Simulation summary

Within r²SCAN+rVV10, SnAs in C2/m is found to have a mean distance from As to its 3 nearest neighbours of 2.653 Å. InB4PSbAs3 in P1, #1 was studied in r²SCAN, where its mean distance from As to its 3 nearest neighbours equals 2.131 Å. Within GGA-PBEsol, Au2Ca2AsP in C2/m, #12 is found to have a mean distance from As to its 3 nearest neighbours of 2.550 Å and a mean distance from P to its 3 nearest neighbours of 2.428 Å.